Simulation summary

formula; symmetry; functional; result
AlNb4Ti4; Fmmm, #69; r2SCAN; "Nb-site Vzz -2.13 ×10²¹ V/m²; asymmetry parameter of the electric field gradient at Nb 0.61; size of the Nb NMR quadrupolar coupling CQ 16.5 MHz; highest nuclear quadrupole resonance frequency of niobium 2.66 MHz; Al-site Vzz 0.20 ×10²¹ V/m²; asymmetry parameter of the electric field gradient at Al 0.06"
PtSbSn; P21/c, #14; r2SCAN; "Sn-site Vzz -14.9 ×10²¹ V/m²; asymmetry parameter of the electric field gradient at Sn 0.11; Sb-site Vzz -10.6 ×10²¹ V/m²; asymmetry parameter of the electric field gradient at Sb 0.89; size of the Sb NMR quadrupolar coupling CQ 139 MHz; highest nuclear quadrupole resonance frequency of antimony 37.4 MHz"
Y2Ni16Zn; R3m; r2SCAN; "Zn-site Vzz 1.74 ×10²¹ V/m²; asymmetry parameter of the electric field gradient at Zn 0.00; size of the Zn NMR quadrupolar coupling CQ 5.15 MHz; highest nuclear quadrupole resonance frequency of zinc 1.54 MHz"
La2Pd2Y; P4/mbm, #127; r2SCAN; "Pd-site Vzz 6.55 ×10²¹ V/m²; asymmetry parameter of the electric field gradient at Pd 0.65; size of the Pd NMR quadrupolar coupling CQ 105 MHz; highest nuclear quadrupole resonance frequency of palladium 29.3 MHz"
BrCl5Ge3; C2/m, #12; r2SCAN+rVV10; "Br-site Vzz -28.4 ×10²¹ V/m²; asymmetry parameter of the electric field gradient at Br 0.69; size of the Br NMR quadrupolar coupling CQ 212 MHz; highest nuclear quadrupole resonance frequency of bromine 114 MHz"
Ir3Ni; Pmmm, #47; r2SCAN; "Ni-site Vzz -2.69 ×10²¹ V/m²; asymmetry parameter of the electric field gradient at Ni 0.32; size of the Ni NMR quadrupolar coupling CQ 10.5 MHz; highest nuclear quadrupole resonance frequency of nickel 5.35 MHz"
ordered In1.5Al0.5O3; R-3, #148; r2SCAN; "In-site Vzz -5.26 ×10²¹ V/m²; asymmetry parameter of the electric field gradient at In 0.49; size of the In NMR quadrupolar coupling CQ 98.2 MHz; highest nuclear quadrupole resonance frequency of indium 16.0 MHz"
Ba2CuPt3Sb4; P-4m2, #115; r2SCAN; "Ba-site Vzz -2.63 ×10²¹ V/m²; asymmetry parameter of the electric field gradient at Ba 0.70; size of the Ba NMR quadrupolar coupling CQ 15.0 MHz; highest nuclear quadrupole resonance frequency of barium 8.08 MHz; Cu-site Vzz -0.52 ×10²¹ V/m²; asymmetry parameter of the electric field gradient at Cu 0.00"
LiO12Ru2Sr6; C2/m, #12; r2SCAN; "Li-site Vzz 0.05 ×10²¹ V/m²; asymmetry parameter of the electric field gradient at Li 0.88; size of the Li NMR quadrupolar coupling CQ 0.046 MHz; highest nuclear quadrupole resonance frequency of lithium 0.026 MHz; Ru-site Vzz -0.95 ×10²¹ V/m²; asymmetry parameter of the electric field gradient at Ru 0.09"
Ca5CoO6; C2/m, #12; r2SCAN+U; "Co-site Vzz 8.52 ×10²¹ V/m²; asymmetry parameter of the electric field gradient at Co 0.06; size of the Co NMR quadrupolar coupling CQ 86.5 MHz; highest nuclear quadrupole resonance frequency of cobalt 18.5 MHz"
LiMnO4Pb; Imma, #74; r2SCAN+U; "Mn-site Vzz 2.26 ×10²¹ V/m²; asymmetry parameter of the electric field gradient at Mn 0.35; size of the Mn NMR quadrupolar coupling CQ 18.0 MHz; highest nuclear quadrupole resonance frequency of manganese 5.29 MHz"
Ba2MgPd4Sn3; P-4m2, #115; r2SCAN; "Ba-site Vzz -3.02 ×10²¹ V/m²; asymmetry parameter of the electric field gradient at Ba 0.21; size of the Ba NMR quadrupolar coupling CQ 17.2 MHz; highest nuclear quadrupole resonance frequency of barium 8.68 MHz; Mg-site Vzz 1.36 ×10²¹ V/m²; asymmetry parameter of the electric field gradient at Mg 0.00"
GeInLaMg2; I4mm, #107; r2SCAN; "Ge-site Vzz 7.04 ×10²¹ V/m²; asymmetry parameter of the electric field gradient at Ge 0.00; size of the Ge NMR quadrupolar coupling CQ 33.4 MHz; highest nuclear quadrupole resonance frequency of germanium 5.56 MHz"
F6PbPt; R-3m, #166; r2SCAN; "Pb-site Vzz -1.84 ×10²¹ V/m²; asymmetry parameter of the electric field gradient at Pb 0.00; F-site Vzz 20.8 ×10²¹ V/m²; asymmetry parameter of the electric field gradient at F 0.31"
U2ZrS5; Pnma; r2SCAN; "Zr-site Vzz -5.02 ×10²¹ V/m²; asymmetry parameter of the electric field gradient at Zr 0.70; size of the Zr NMR quadrupolar coupling CQ 21.4 MHz; highest nuclear quadrupole resonance frequency of zirconium 5.94 MHz"
Ca3GaIn12; P4/mmm, #123; r2SCAN; "Ga-site Vzz 1.28 ×10²¹ V/m²; asymmetry parameter of the electric field gradient at Ga 0.00; size of the Ga NMR quadrupolar coupling CQ 5.31 MHz; highest nuclear quadrupole resonance frequency of gallium 2.65 MHz"
LaYPd4Si4; P4/mmm; r2SCAN; "Pd-site Vzz 1.28 ×10²¹ V/m²; asymmetry parameter of the electric field gradient at Pd 0.01; size of the Pd NMR quadrupolar coupling CQ 20.4 MHz; highest nuclear quadrupole resonance frequency of palladium 6.13 MHz"
CrGeOS; Amm2, #38; r2SCAN+rVV10; "Cr-site Vzz -2.99 ×10²¹ V/m²; asymmetry parameter of the electric field gradient at Cr 0.01; size of the Cr NMR quadrupolar coupling CQ 10.8 MHz; highest nuclear quadrupole resonance frequency of chromium 5.42 MHz; Ge-site Vzz -14.5 ×10²¹ V/m²; asymmetry parameter of the electric field gradient at Ge 0.24"
AgCoF6Ru; P-31c, #163; r2SCAN+U; "Ag-site Vzz -2.61 ×10²¹ V/m²; asymmetry parameter of the electric field gradient at Ag 0.00; Co-site Vzz 9.35 ×10²¹ V/m²; asymmetry parameter of the electric field gradient at Co 0.00; size of the Co NMR quadrupolar coupling CQ 95.0 MHz; highest nuclear quadrupole resonance frequency of cobalt 20.3 MHz"
C19H16N2O; P-1, #2; r2SCAN+rVV10; "O-site Vzz -15.5 ×10²¹ V/m²; asymmetry parameter of the electric field gradient at O 0.10; size of the O NMR quadrupolar coupling CQ 9.61 MHz; highest nuclear quadrupole resonance frequency of oxygen 2.88 MHz"
Bi6CdS8I4; P-1; r2SCAN+rVV10; "Cd-site Vzz -3.40 ×10²¹ V/m²; asymmetry parameter of the electric field gradient at Cd 0.10"
H9N3S4W; Pnma, #62; r2SCAN+rVV10; "W-site Vzz -3.23 ×10²¹ V/m²; asymmetry parameter of the electric field gradient at W 0.04"
Co2Pt2Zr7; Imm2, #44; r2SCAN; "Co-site Vzz 5.89 ×10²¹ V/m²; asymmetry parameter of the electric field gradient at Co 0.43; size of the Co NMR quadrupolar coupling CQ 59.8 MHz; highest nuclear quadrupole resonance frequency of cobalt 12.6 MHz"
CFeHf; P-62m, #189; r2SCAN; "Hf-site Vzz -2.33 ×10²¹ V/m²; asymmetry parameter of the electric field gradient at Hf 0.47; size of the Hf NMR quadrupolar coupling CQ 190 MHz; highest nuclear quadrupole resonance frequency of hafnium 39.8 MHz; Fe-site Vzz -2.99 ×10²¹ V/m²; asymmetry parameter of the electric field gradient at Fe 0.34"